Simulation summary

formula & symmetry & system & theory & remark & result \\
\hline
WC & P-6m2 & isostructural with WC, [1-100] shear on (0001), isotropic pressure held at 4 GPa, remaining stresses relaxed, stress and strain in excess of their hydrostatic values & r2SCAN & - & strain along the plane normal under 15.7% shear 0.8 %; strain along the plane normal under 17.5% shear 1.0 %; strain along the plane normal under 21% shear 1.2 % \\
BaTiO3 & P4mm & tetragonal perovskite, shear loading on (010) toward [101] with all other stresses fully relaxed & r2SCAN & in r2SCAN the structure is unstable, or nearly so, even before it's strained; the structure may change to another form before the highest stress; past the peak, where the crystal may have given way & strain along the plane normal under 36.8% shear 43.7 % \\
BAs & F-43m & in shear on (110) along [1-10], other stresses relaxed & r2SCAN & - & strain along the plane normal under 21% shear -1.5 %; strain along the plane normal under 24.5% shear -2.1 %; strain along the plane normal under 28% shear -3.0 %; strain along the plane normal under 31.5% shear -3.9 %; strain along the plane normal under 35% shear -4.9 %; strain along the plane normal under 38.5% shear -5.9 % \\
BP & F-43m & in shear on (111) along [11-2], other stresses relaxed & r2SCAN & - & strain along the plane normal under 1.4% shear 0.0 %; strain along the plane normal under 3.5% shear 0.0 %; strain along the plane normal under 7% shear 0.2 %; strain along the plane normal under 10.5% shear 0.3 %; strain along the plane normal under 14% shear 0.5 %; strain along the plane normal under 17.5% shear 0.7 % \\
SiC & F-43m & under equibiaxial tensile strain in the (100) plane, relaxed along the normal & r2SCAN & - & out-of-plane strain at 12% biaxial strain -8.6 %; out-of-plane strain at 14% biaxial strain -10.0 %; out-of-plane strain at 16% biaxial strain -11.3 %; out-of-plane strain at 18% biaxial strain -12.6 %; out-of-plane strain at 20% biaxial strain -14.2 %; out-of-plane strain at 22% biaxial strain -16.2 % \\
PdSi & Pnma & MnP structure with b < a < c, sheared on the (001) plane in the [010] direction, remaining stresses relaxed to zero & r2SCAN & the structure may change to another form before the highest stress; past the first instability in r2SCAN & strain along the plane normal under 31.5% shear 14.0 % \\
AlAs & F-43m & under (001)[110] shear, all other stress components relaxed & r2SCAN & - & strain along the plane normal under 21% shear 3.4 %; strain along the plane normal under 24.5% shear 4.3 %; strain along the plane normal under 28% shear 5.3 %; strain along the plane normal under 31.5% shear 6.4 %; strain along the plane normal under 35% shear 7.5 %; strain along the plane normal under 38.5% shear 10.5 % \\
PtSi & Pnma & MnP structure with b < a < c, sheared on the (010) plane in the [100] direction, remaining stresses relaxed to zero & r2SCAN & in r2SCAN the structure is unstable, or nearly so, even before it's strained & strain along the plane normal under 1.4% shear 0.0 %; strain along the plane normal under 3.5% shear 0.1 %; strain along the plane normal under 7% shear 0.5 %; strain along the plane normal under 10.5% shear 0.9 %; strain along the plane normal under 14% shear 1.3 %; strain along the plane normal under 17.5% shear 1.5 % \\
NiSi2 & Fm-3m & fluorite-type structure, in shear on (001) along [110], other stresses relaxed & r2SCAN & - & strain along the plane normal under 21% shear 3.0 %; strain along the plane normal under 24.5% shear 3.2 %; strain along the plane normal under 28% shear 3.4 % \\
VN & Fm-3m & in shear on (111) along [11-2], other stresses relaxed & r2SCAN & in r2SCAN the structure is unstable, or nearly so, even before it's strained & strain along the plane normal under 42% shear 13.2 %; strain along the plane normal under 45.5% shear 15.0 %; strain along the plane normal under 49% shear 16.9 %; strain along the plane normal under 52.5% shear 19.0 %; strain along the plane normal under 56% shear 21.5 %; strain along the plane normal under 59.5% shear 24.2 % \\
InP & F-43m & periodically ordered alloy containing 1 Bi_P per 8 P lattice sites, In8P7Bi (F-43m), uncharged cell, pure shear stress on (111) along [11-2], other stresses zero & r2SCAN & - & strain along the plane normal under 35% shear -0.9 %; strain along the plane normal under 38.5% shear -1.0 %; strain along the plane normal under 42% shear -1.2 % \\
Ge & Fd-3m & periodically ordered alloy containing 1 S_Ge per 16 Ge lattice sites, Ge15S (F-43m), uncharged cell, pure shear stress on (111) along [11-2], other stresses zero & r2SCAN & - & strain along the plane normal under 21% shear 0.9 %; strain along the plane normal under 24.5% shear 0.9 %; strain along the plane normal under 26.2% shear 0.8 %; strain along the plane normal under 28% shear 0.6 %; strain along the plane normal under 29.8% shear 0.5 %; strain along the plane normal under 31.5% shear 0.3 % \\